Computed values

Compound; Space group; System; Functional; Remark; Result
α-Al2O3; R-3c; F on O's site next to interstitial H, charge +1, spin 1/2, about C1 symmetry, nucleus: Al with 5 O at 1.86 to 1.95 Å, 1 H at 1.93 Å and 1 F at 2.03 Å, 1.93 Å from the atom with the most spin; HSE06; this charge is never the stable one; "²⁷Al CQ 7.06 MHz; η_EFG 0.13; Voronoi spin population of the atom 0.007 electrons; s-projected spin magnetization within the atom's PAW sphere -0.002 electrons; p-projected spin magnetization within the atom's PAW sphere 0.003 electrons; d-orbital spin population in the atom's PAW sphere 0.007 electrons"
wurtzite AlN; P63mc; O on N's site next to a vacancy of N, charge +1, spin 1/2, about Cs symmetry, nucleus: Al with 3 N at 1.87 to 1.90 Å, 3.1 Å from the atom with the most spin, mean of 2 alike; PBEsol on HSE06 geometries; -; "²⁷Al CQ 9.34 MHz; Voronoi spin population of the atom 0.133 electrons"